Calculated properties

With HSE12s+SOC, we obtain for the (010) surface plane of LaPdGaAl2 [#44] (8.7 Å film) a calculated energy gap of 0.00 eV.

Calculations on BaSrGa2F10 [#5] with HSE06 yield a calculated energy gap of 8.22 eV.

Calculations on the (110) surface plane of Co4ZnGa3 [#123] (10.0 Å film) with HISS yield a calculated energy gap of 0.00 eV.

With HISS, we obtain for the (100) surface of Sr2Cu [I4/mcm] (11.4 Å film) a calculated energy gap of 0.00 eV.

Calculations on a (11-20) film of KIrF6 (about 8 Å thick (on the ordered crystal's own axes), with Br for the outermost F) with LDA yield a calculated energy gap of 0.26 eV.

Calculations on the (010) surface of CuMnBiSe3 [P21/m] (5.9 Å film) with HISS (remark: not the ground state) yield a calculated energy gap of 0.64 eV.

Calculations on a (100) film of ZrPd2Al5 (about 10 Å thick (on the ordered crystal's own axes), with In for the outermost Al) with BEEF-vdW yield a calculated energy gap of 0.00 eV.

With HSE06, we obtain for the (11-20) surface plane of Eu2PI [#166] (8.5 Å film) (remark: doubtful) a calculated energy gap of 1.02 eV.

Calculations on Zr4AuAs [#124] with r2SCAN yield a calculated energy gap of 0.00 eV.

Calculations on KNa2GaH6 [#225] with r²SCAN+D3(BJ) yield a calculated energy gap of 1.81 eV.

Calculations on the (010) surface plane of BeZnS2 [#26] (6.3 Å film) with HSEsol yield a calculated energy gap of 4.25 eV.

With HSE06+D3(BJ), we obtain for a two-dimensional structure of RhNbSe2Te2 [#6] (1 layer) a calculated energy gap of 0.52 eV.

With PBEsol, we obtain for the (110) surface plane of La8Zn [#139] (7.5 Å film) a calculated energy gap of 0.00 eV.

With PBEsol, we obtain for BaPdIn [#189] a calculated energy gap of 0.00 eV.

Calculations on a two-dimensional structure of Hf3Zr2S9Te [#8] (1 layer) with HSE06+D3 yield a calculated energy gap of 0.79 eV.

Calculations on SrHfPd2 [#123] with HSE06 yield a calculated energy gap of 0.00 eV.

With PBEsol, we obtain for the (110) surface of Mg2Y3In [P4/mmm] (10.6 Å film) a calculated energy gap of 0.00 eV.

With rev-vdW-DF2, we obtain for the (10-10) surface plane of ScZrIn [#194] (4.3 Å film) a calculated energy gap of 0.00 eV.

Calculations on ScAgZnAl [F-43m] with HSE06 yield a calculated energy gap of 0.00 eV.

Calculations on the (010) surface of Cd2HgTe3 [Cmc21] (11.9 Å film) with HSE06 yield a calculated energy gap of 1.64 eV.

Calculations on a two-dimensional structure of FeGeOSe [#29] (2 layers) with HSE06 (remark: not the ground state; doubtful: the cells may differ in a second way, such as a distortion that only some of them made, so their differences needn't come from the stated change) yield a calculated energy gap of 1.38 eV.

Calculations on the (100) surface plane of PdNiP [#129] (10.7 Å film) with PBEsol yield a calculated energy gap of 0.00 eV.

Calculations on AlBN2 [#115] with HSE12s yield a calculated energy gap of 4.01 eV.

Calculations on the (010) surface plane of Mo6Ag [#69] (8.8 Å film) with PBEsol yield a calculated energy gap of 0.00 eV.